First-principles data

Task: estimate the r2SCAN+rVV10 result for the band of the symmetric C-H stretch of CH3 bonded to N (6 modes per cell) at the reacting site after the step Zn-O-H* + Hf(NMe2)4 → Zn-O-Hf(NMe2)3* + HNMe2 (earlier: ZnMe2 binds at O-H and loses Me as CH4, then H2O replaces the grafted group's Me with OH, releasing CH4) on hydroxylated (101) face of α-cristobalite SiO2 with 4.9 OH nm⁻² present as single silanols (1.6 nm² cell) (remark: such values missed their lab check in r2SCAN+rVV10; the product may have lower forms).
Answer: harmonic band position averaged over modes with intensities as weights 2945 cm⁻¹, anharmonic wavenumber estimated from a Morse potential 2815 cm⁻¹ and harmonic wavenumber with deuterium substituted for hydrogen 2114 cm⁻¹